Q: What does r2SCAN meta-GGA give for ZnZrNb2O8 (space group P2)?
A: The C44 is 56.8 GPa, the C55 is 86.1 GPa, the C66 is 28.9 GPa, the C15 is -1.3 GPa, the C25 is -16.7 GPa and the C35 is 9.2 GPa.

Task: estimate the r2SCAN meta-GGA result for Ca3In2O6 (space group Pmc21).
Answer: C44 61.4 GPa, C55 40.4 GPa and C66 63.5 GPa